We ran r2SCAN+rVV10 on rescaled rev-vdW-DF2 geometries on Si in place of one Mo atom 0.1 Å below the Mo/Si-terminated tetragonal MoSi2(110) surface (remark: the same calculation in rev-vdW-DF2 missed its lab check on pure metals) and found that its substitution energy E_sub (Si on the Mo site, elemental solid reference states) is 1.84 eV and its segregation energy relative to the equivalent site 4.6 Å below the surface (negative if this site is favored) is -3.21 eV.

When Mo in place of one Ta atom 2.2 Å below the Ta(110) surface is calculated with BEEF-vdW on rescaled rev-vdW-DF2 geometries (remark: the same calculation in rev-vdW-DF2 missed its lab check on pure metals), the substitution energy E_sub (Mo on the Ta site, elemental solid reference states) is -0.31 eV and the segregation energy relative to the equivalent site 4.6 Å below the surface (negative if this site is favored) is 0.07 eV.